DFT results

[r2SCAN+U+rVV10] monoclinic Cu13O7 (C2/c, no. 15): cell volume per atom = 12.6 Å³/atom